Simulation summary

4H-CSi in No. 186, Si_C-N_C pair, 4H polytype, charge 0, spin 1/2, on the hexagonal site of C and the quasi-cubic site of C, about Cs symmetry, nucleus: Si with 2 C at 1.87 Å, 1 N at 1.91 Å and 1 Si at 2.17 Å, with the most spin by DD-PBE0 on HSE06 geometries (remark: this charge is never the stable one) => site spin magnetisation (Voronoi-cell integration) 0.166 electrons
polar orthorhombic HfO₂ in No. 29, Hᵢ-Si_Hf pair, charge 0, spin 1/2, about C1 symmetry, nucleus: Hf with 7 O at 2.09 to 2.28 Å, 3.29 Å from the atom with the most spin by PBEsol on HSE06 geometries (remark: this charge is never the stable one; the electron may be partly the host's own) => site spin magnetisation (Voronoi-cell integration) 0.005 electrons
alpha-Al₂O₃ in No. 167, Ge_Al-C_O pair, charge +1, spin 1, about C1 symmetry, nucleus: Al with 5 O at 1.79 to 1.99 Å and 1 C at 2.19 Å, 2.19 Å from the atom with the most spin by DFT-HSE06 => site spin magnetisation (Voronoi-cell integration) 0.064 electrons, s contribution to the site's PAW-sphere spin magnetisation 0.005 electrons, integrated p spin density inside the atomic PAW sphere 0.018 electrons, atomic d spin population ρd (PAW sphere) 0.015 electrons
HfO₄Zr in No. 7, W_Hf-F_O pair, polar orthorhombic phase, Hf and Zr in alternate (001) planes, charge +1, spin 1, on the O site with 2 Hf and 1 Zr at a mean 2.11 Å, about C1 symmetry, nucleus: Zr with 7 O at 2.03 to 2.29 Å, 3.38 Å from the atom with the most spin by DD-PBE0 on HSE06 geometries => site spin magnetisation (Voronoi-cell integration) 0.005 electrons
HfSiO4 in I41/amd, Sc on Hf's site, charge +1, spin 1, about C1 symmetry, nucleus: Sc with 8 O at 2.05 to 2.77 Å, part of the defect, 2.29 Å from the atom with the most spin by DD-PBE0 on HSE06 geometries (remark: a lower, rearranged state exists) => site spin magnetisation (Voronoi-cell integration) -0.007 electrons
monoclinic O₂Zr in No. 14, Ta_Zr-Cl_O pair, charge 0, spin 1, on the O site with 3 Zr at a mean 2.09 Å, about C1 symmetry, nucleus: Zr with 7 O at 2.05 to 2.28 Å, 3.19 Å from the atom with the most spin by DD-PBE0 on HSE06 geometries => site spin magnetisation (Voronoi-cell integration) 0.062 electrons
diamond cubic Si in Fd-3m, Pt on Si's site next to Sn on Si's site, charge -1, spin 1/2, about C1 symmetry, nucleus: Sn with 3 Si at 2.55 to 2.56 Å and 1 Pt at 2.56 Å, part of the defect, 2.56 Å from the atom with the most spin by PBEsol on HSE06 geometries (remark: not a gapped ground state in this method; sensitive to the k-mesh) => site spin magnetisation (Voronoi-cell integration) 0.007 electrons
low quartz (O₂Si), Cuᵢ-Hf_Si pair, charge 0, spin 1/2, about C1 symmetry, nucleus: Hf with 4 O at 1.93 to 1.98 Å and 1 Cu at 2.61 Å, part of the defect, 2.61 Å from the atom with the most spin by PBEsol on HSE06 geometries (remark: this charge is never the stable one) => site spin magnetisation (Voronoi-cell integration) 0.158 electrons